DFT results

DFT (r2SCAN) run on BaPtSn₂ [R3̄m, #166] finished: R(450 nm) = 37 %, R(550 nm) = 37 %, R(633 nm) = 41 %, R(650 nm) = 41 %
DFT (r2SCAN) run on OsPS [P2₁/c, #14] finished: valence-band hole effective mass at an angle of 10° to a = 0.73 m₀, hole effective mass along b = 0.99 m₀, hole eff. mass (10° from ab-plane normal) = 3.8 m₀
DFT (r2SCAN) run on Ta5MnRu4 [P4/mmm] finished: average net Bader charge per Ta atom = 1.10 e, average net Bader charge per Mn atom = -0.67 e, average net Bader charge per Ru atom = -1.21 e
r²SCAN+U run on LiNiPdF₆ [P4₂nm, #102] finished: occupation n_3d per Ni atom = 8.1, mean energy of the filled nickel 3d states measured from the valence band edge = -2.59 eV, occupation n_4d per Pd atom = 7.9, mean energy of the filled palladium 4d states measured from the valence band edge = -2.97 eV, occupation n_2p per F atom = 5.6, mean energy of the filled fluorine 2p states measured from the valence band edge = -3.99 eV
DFT (r2SCAN) run on Au8In2Al3 [Cmmm] finished: abs. cross section per particle volume (small sphere in water, 400–700 nm) = 11 μm²/μm³, abs. cross section per particle volume (small sphere in water, 700–1350 nm) = 2.1 μm²/μm³
DFT (r2SCAN) run on MgCu₂Al₅ [Immm, #71] finished: spectral width of the hyperbolic regime = 0.00 eV, average imaginary part of the interband relative permittivity (800–2500 nm) = 72
DFT (r2SCAN) run on ThCr2Si2-type TlCo₂S₂ [I4/mmm, #139] finished: Tl-6s N(EF) per eV per Tl atom = 0.009, Tl-6p N(EF) per eV per Tl atom = 0.015, Co-3d N(EF) per eV per Co atom = 0.84, S-3p N(EF) per eV per S atom = 0.084
DFT (r2SCAN) run on Mg₂PtIrO₈ [Cmmm, #65] finished: plasma frequency = 1.11 eV, Fermi velocity vF (rms) = 1.16 ×10⁵ m/s, interconnect figure of merit ρλ = 50.5 ×10⁻¹⁶ Ω m², minimum plasma frequency = 0.85 eV, ħω_p (max) = 1.45 eV, best-axis ρλ = 30.9 ×10⁻¹⁶ Ω m²
DFT (r2SCAN) run on CaY₂Zn [P4/mmm, #123] finished: ρλ along the worst axis = 67.2 ×10⁻¹⁶ Ω m²
DFT (r2SCAN) run on Sr4Au2Zn [R-3m] finished: ε′(633 nm) = -2.0, ε2 at 633 nm = 6.0
r²SCAN+U+rVV10 run on TlCuVCl₅ [C2/c, #15] finished: electron effective mass for density of states calculations = 4.7 m₀, electron effective density of states (Nc) at 300 K = 2.6e+20 per cm³, energy separation to the next conduction band of the same spin = 0.00 eV, energy offset to the CBM of the other spin channel = 1.77 eV, mh = 6.0 m₀, hole density-of-states effective mass = 4.0 m₀
DFT (r2SCAN) run on Sr₂RhIr₃Sn₄ [P4̄m2, #115] finished: average net Bader charge per Sr atom = 1.44 e, average net Bader charge per Rh atom = -0.69 e, average net Bader charge per Ir atom = -1.36 e, average net Bader charge per Sn atom = 0.48 e
DFT (r2SCAN) run on Sc₃Ni₂Au [P4/mmm, #123] finished: volume per atom = 16.9 Å³ per atom
r²SCAN+U run on Tutton salt Rb₂Cu(SO₄)₂·6H₂O finished: site-projected magnetic moment of Cu = 0.78 μB
DFT (r2SCAN) run on LiGa(SO₄)₂ [C2/m, #12] finished: electron effective mass along b = 0.43 m₀, electron effective mass at 17° from the a axis = 1.1 m₀, electron effective mass along a direction 17° from the reciprocal axis c* = 1.4 m₀
DFT (r2SCAN) run on PuRu₃B₂ [P6/mmm, #191] finished: site-projected magnetic moment of Pu = 4.77 μB, site-projected magnetic moment of Ru = -0.33 μB
DFT (r2SCAN) run on In₅Ga [Cmmm, #65] (remark: elastically unstable) finished: elastic modulus c11 = 42.5 GPa, elastic modulus c12 = 38.4 GPa, elastic modulus c13 = 37.4 GPa, elastic modulus c22 = 55.4 GPa, elastic modulus c23 = 41.1 GPa, elastic modulus c33 = 56.2 GPa
r²SCAN+rVV10 run on PbIn₂Br₆ [R3, #146] finished: mean atoms-in-molecules (AIM) basin volume for Pb = 28.0 Å^3, mean atoms-in-molecules (AIM) basin volume for In = 23.2 Å^3, mean atoms-in-molecules (AIM) basin volume for Br = 35.9 Å^3
r²SCAN+rVV10 run on C19H13ClO [Pc] finished: volume per atom = 10.1 Å³ per atom
hybrid DFT (HSE06) run on MoOCl₃ [P2₁/c, #14] finished: largest absolute integrated magnetization in any Mo atomic sphere = 0.38 μB
r²SCAN+U run on Cr₃B₇O₁₃F [F4̄3c, #219] finished: net magnetization = 0.00 μB per atom
hybrid DFT (HSE06) run on Cs₂TeO₃ [P321, #150] finished: calculated Eg^dir = 4.86 eV, calculated band gap including spin-orbit coupling = 4.69 eV, calculated min. direct gap (incl. SOC) = 4.86 eV
r²SCAN+U run on K₂Ni₂TeO₆ [C2/m, #12] finished: occupation n_3p per K atom = 5.9, mean energy of the filled potassium 3p states measured from the valence band edge = -12.50 eV, occupation n_3d per Ni atom = 8.2, mean energy of the filled nickel 3d states measured from the valence band edge = -2.40 eV, occupation n_5s per Te atom = 0.7, mean energy of the filled tellurium 5s states measured from the valence band edge = -9.34 eV
DFT (r2SCAN) run on Au₂TaAl [P4mm, #99] finished: bulk elastic modulus = 166 GPa
r²SCAN+rVV10 run on YAg₂SnCl₈ [P2/m, #10] finished: silver electric field gradient (Vzz) = 3.97 ×10²¹ V/m², Ag-site field-gradient asymmetry parameter = 0.04, yttrium electric field gradient (Vzz) = -4.51 ×10²¹ V/m², Y-site field-gradient asymmetry parameter = 0.95, tin electric field gradient (Vzz) = -7.23 ×10²¹ V/m², Sn-site field-gradient asymmetry parameter = 0.56
DFT (r2SCAN) run on Ni₂Ga [C2/m, #12] finished: volume per atom = 11.4 Å³ per atom
DFT (r2SCAN) run on Rh2NiGa [P4/mmm] finished: Rh–Ga nearest-neighbor distance = 2.56 Å, Rh–Ni nearest-neighbor distance = 2.56 Å
DFT (r2SCAN) run on ordered MgGa₀.₅Al₀.₅ [C2/m, #12] finished: spectral width of the hyperbolic regime = 0.00 eV, average imaginary part of the interband relative permittivity (800–2500 nm) = 38
r²SCAN+rVV10 run on Sr₂H₂IBr [P4mm, #99] finished: occupation n_1s per H atom = 1.7, mean energy of the filled hydrogen 1s states measured from the valence band edge = -1.13 eV, occupation n_5p per I atom = 5.7, mean energy of the filled iodine 5p states measured from the valence band edge = -1.60 eV, occupation n_4p per Br atom = 5.8, mean energy of the filled bromine 4p states measured from the valence band edge = -2.25 eV
DFT (r2SCAN) run on Fe₂Pd₃Ag [P4/mmm, #123] finished: Fe-3d N(EF) per eV per Fe atom = 1.13, Pd-4d N(EF) per eV per Pd atom = 0.30, Ag-4d N(EF) per eV per Ag atom = 0.078
r²SCAN+rVV10 run on K2CdBrCl3 [Immm] finished: Cd–Cl nearest-neighbor distance = 2.58 Å, Cd–Br nearest-neighbor distance = 2.70 Å, K–Cl nearest-neighbor distance = 3.02 Å
DFT (r2SCAN) run on Rh₅Ir₂Zn [I4/mmm, #139] finished: Rh–Ir nearest-neighbor distance = 2.66 Å, Rh–Zn nearest-neighbor distance = 2.70 Å